{"formula": "Gd2MnN3", "sg": "Immm", "xc": "DFT (r2SCAN)", "atomic volume [Å3/atom]": 13.3}
{"formula": "tetragonal MoPd9Ag2", "sg": "P4/mmm, no. 123", "xc": "DFT (r2SCAN)", "atomic volume [Å3/atom]": 15.3}
{"formula": "tetragonal Y2Ir3PdGe4", "sg": "P-4m2, no. 115", "xc": "DFT (r2SCAN)", "atomic volume [Å3/atom]": 17.9}
{"formula": "monoclinic AcPO4", "sg": "P2_1/c, no. 14", "xc": "DFT (r2SCAN)", "atomic volume [Å3/atom]": 13.8}
{"formula": "monoclinic Y6Te5Se", "sg": "C2/m, no. 12", "xc": "r2SCAN+rVV10", "atomic volume [Å3/atom]": 28.2}
{"formula": "Fe4Rh", "sg": "I4/m", "xc": "DFT (r2SCAN)", "atomic volume [Å3/atom]": 12.4}
{"formula": "K3PdSc2O6", "sg": "C2/m", "xc": "DFT (r2SCAN)", "atomic volume [Å3/atom]": 13.6}
{"formula": "monoclinic KFe2PdCl8", "sg": "C2/m, no. 12", "xc": "r2SCAN+U+rVV10", "atomic volume [Å3/atom]": 26.2}